{"formula": "an extra Ru atom in amorphous Ti35Al15N50", "case": "relaxed from the largest voids, mean over sites", "xc": "r2SCAN meta-GGA", "remark": "not checked against measurements; a learned potential made the glass", "incorporation energy with respect to bulk Ru [eV]": 1.33}
{"formula": "RuAl", "sg": "Pm-3m", "case": "P trapped at a vacancy of Ru, P next to 7 Ru and 4 Al, one Al atom moved from its own site to a site of Ru, including the vacancy's formation, P taken from PH3 with release of H2, removed Ru referred to the pure element", "xc": "r2SCAN meta-GGA", "remark": "not checked against measurements", "E_sol (no ZPE) [eV]": -0.20, "ZPE-corrected solution energy [eV]": -0.39}